First-principles data

Task: estimate the RPBE on rescaled r2SCAN geometries result for a free-standing 0.68 nm thick (110) film of iridium (Ir) (#225) (5 atomic layers) (remark: not checked against measurements).
Answer: excess energy over the bulk crystal (0 K) 0.692 eV/atom and excess energy per nominal surface area (0 K) 2.59 J/m²

Task: estimate the r²SCAN result for the nearest metal to an H on metal at interstitial H (charge -1) in a-InGaZnO (In:Ga:Zn = 2:2:1) (remark: such values missed their lab check; a learned potential made the glass; some sites include a lasting rearrangement of the glass; most sites probably have a lower form).
Answer: size of the quadrupole coupling C_Q of ⁶⁷Zn (mean over 7 sites where that is Zn) 21.9 MHz, size of the quadrupole coupling C_Q of ⁶⁷Zn (lowest of 7 sites where that is Zn) 10.7 MHz, size of the quadrupole coupling C_Q of ⁶⁷Zn (highest of 7 sites where that is Zn) 53.8 MHz, scatter (1σ) of the size of the quadrupole coupling C_Q of ⁶⁷Zn (over 7 sites where that is Zn) 15.1 MHz, size of the quadrupole coupling C_Q of ⁷¹Ga (mean over 10 sites where that is Ga) 18.3 MHz and size of the quadrupole coupling C_Q of ⁷¹Ga (lowest of 10 sites where that is Ga) 10.8 MHz

Q: What does B3LYP-D4/C-PCM with no outer waters give for [VO(C2HO4)(OH)(H2O)2]+ in water (distorted octahedral, singlet, ligand bound by 2 carboxyl O, protonated at carboxyl O; ligand, in any protonation state: oxalate)?
A: The O-H bond length of the most positive H is 0.974 Å, the zero-point energy is 281.0 kJ/mol and the coordination number of V is 6.

Task: estimate the PW6B95-D3(BJ)//ωB97X-D3(BJ) result for gas-phase ligand exchange between Si(OCH3)4 and AlH3 to form SiH(OCH3)3 and AlH2(CH3O) (remark: not checked against measurements; the saddle lies below the separated products).
Answer: activation enthalpy at 298 K (from separated reactants, singlet path) -37.0 kJ/mol

Task: estimate the PBE0-D3(BJ) result for the gas-phase reaction Mg(nacnac)2 → Mg(nacnac) + nacnac (nacnac: N,N'-dimethyl-2,4-pentanediiminato).
Answer: Mg-N distance to the leaving ligand in the reactant 2.027 Å, total Wiberg-Mayer bond order to the leaving ligand 0.37, Bader charge on the leaving ligand in the reactant -0.86 e and electronic dissociation energy to unrelaxed fragments 498 kJ/mol

Q: What does a collision-limit estimate on ωB97M-V//PBE0-D3(BJ) give for the gas-phase reaction Rh(iPr-amd)(CO)2 → Rh(CO)2 + iPr-amd (iPr-amd: N,N'-diisopropylacetamidinato) (remark: not checked against measurements; unsure, as CCSD(T) disagrees)?
A: The log10 of an upper bound on the high-pressure rate constant in s⁻¹ (200 °C) is -21.4, the log10 of an upper bound on the high-pressure rate constant in s⁻¹ (300 °C) is -13.9 and the log10 of an upper bound on the high-pressure rate constant in s⁻¹ (400 °C) is -8.7.

Task: estimate the PBEsol result for Pca2_1 HfO2:(La,Ti) with 12.5% La and 6.25% Ti on the cation sublattice and 3.12% charge-compensating V_O on the O sublattice (stress-free, one quasi-random Hf26La4Ti2O62 cell, single domain, axis 1 the long one and 3 along the polarization as counted from fluorite) (remark: not checked against measurements; the polar phase is strongly distorted).
Answer: piezoelectric constant e31 -0.81 C/m², piezoelectric constant e32 -0.56 C/m², piezoelectric constant e15 -0.22 C/m² and piezoelectric constant e24 0.45 C/m²

Q: What does r2SCAN on r2SCAN+rVV10 geometries give for a Cl atom (in Cl3MoO; bonded to Mo, and to Hf of the surface; Cl-Mo 2.56 Å, Cl-surface Hf 2.62 Å) of the adsorbed product of the step O-H* + MoOCl4 → O-MoOCl3* + HCl on hydroxylated monoclinic HfO2(-111), with 2.3 terminal OH and 2.3 bridging OH per nm² (coverage 0.76 per nm²) (remark: the product may have lower forms)?
A: The Bader charge of Cl (ground state) is -0.62 e, the Bader charge of Cl (with the core hole, counting its charge) is 0.04 e and the adsorbate's gain of Bader electrons with the core hole (which overstates the charge transfer) is 0.29.